At the HSE06 level, a Ca(Al)-B(Al) pair in wurtzite AlN (charge +1, spin 1, about C1 symmetry, nucleus: Al with 4 N at 1.87 to 1.90 Å, 4.31 Å from the atom with the most spin) (remark: the isotropic part lacks core polarization) shows an aluminum-27 A-tensor principal value closest to zero of -13.5 MHz, an intermediate-magnitude principal value of the ²⁷Al hyperfine tensor of -14.8 MHz and a largest-magnitude principal value of the ²⁷Al hyperfine tensor of -15.3 MHz.
At the HSE06 level, a Zr(Al)-Cl(O) pair in alpha-Al2O3 (charge +1, spin 1/2, about C1 symmetry, nucleus: Al with 6 O at 1.80 to 1.99 Å, 3.18 Å from the atom with the most spin) (remark: the isotropic part lacks core polarization) shows an aluminum-27 A-tensor principal value closest to zero of 13.7 MHz, an intermediate-magnitude principal value of the ²⁷Al hyperfine tensor of 14.7 MHz and a largest-magnitude principal value of the ²⁷Al hyperfine tensor of 16.6 MHz.
At the HSE06 level, the point defect Al(Si) in ZrSiO4 (space group I4_1/amd) (charge 0, spin 1/2, about Cs symmetry, nucleus: Al with 4 O at 1.70 to 1.82 Å, part of the defect, 1.82 Å from the atom with the most spin) (remark: a lower, rearranged state exists; the isotropic part lacks core polarization) shows an aluminum-27 A-tensor principal value closest to zero of -18.9 MHz, an intermediate-magnitude principal value of the ²⁷Al hyperfine tensor of -22.8 MHz and a largest-magnitude principal value of the ²⁷Al hyperfine tensor of -23.6 MHz.
At the HSE06 level, a La(Hf)-Al(Hf) pair in monoclinic HfO2 (space group P2_1/c) (charge -1, spin 1/2, about C1 symmetry, nucleus: Al with 6 O at 1.85 to 2.22 Å, part of the defect, 1.87 Å from the atom with the most spin) (remark: this charge is never the stable one; the isotropic part lacks core polarization) shows an aluminum-27 A-tensor principal value closest to zero of -10.5 MHz, an intermediate-magnitude principal value of the ²⁷Al hyperfine tensor of -12.7 MHz and a largest-magnitude principal value of the ²⁷Al hyperfine tensor of -13.3 MHz.
According to HSE06, an Al(Y)-Al(Y) pair in cubic Y2O3 (charge +1, spin 1/2, on the Y site with 6 O at a mean 2.28 Å and the Y site with 6 O at a mean 2.28 Å, about C1 symmetry, nucleus: Al with 5 O at 1.85 to 1.97 Å, part of the defect, 1.97 Å from the atom with the most spin) (remark: a lower, rearranged state exists; the isotropic part lacks core polarization) has an aluminum-27 A-tensor principal value closest to zero of -19.9 MHz, an intermediate-magnitude principal value of the ²⁷Al hyperfine tensor of -22.5 MHz and a largest-magnitude principal value of the ²⁷Al hyperfine tensor of -22.6 MHz.
According to HSE06, a P(Si)-Al(Si) pair in sinoite (Si2N2O) (charge -1, spin 1/2, about C1 symmetry, nucleus: Al with 1 O at 1.78 Å and 3 N at 1.82 to 1.84 Å, part of the defect, 2.9 Å from the atom with the most spin) (remark: this charge is never the stable one; the isotropic part lacks core polarization) has an aluminum-27 A-tensor principal value closest to zero of -9.21 MHz, an intermediate-magnitude principal value of the ²⁷Al hyperfine tensor of -9.99 MHz and a largest-magnitude principal value of the ²⁷Al hyperfine tensor of -10.4 MHz.
At the HSE06 level, a Ta(Hf)-Al(Zr) pair in hafnium zirconium oxide (HfZrO4) (space group Pc) (polar orthorhombic phase, Hf and Zr in alternate (001) planes, charge +1, spin 1/2, about C1 symmetry, nucleus: Al with 6 O at 1.92 to 1.98 Å, part of the defect, 1.96 Å from the atom with the most spin) (remark: a lower, rearranged state exists; the isotropic part lacks core polarization) shows an aluminum-27 A-tensor principal value closest to zero of -23.2 MHz, an intermediate-magnitude principal value of the ²⁷Al hyperfine tensor of -25.9 MHz and a largest-magnitude principal value of the ²⁷Al hyperfine tensor of -26.3 MHz.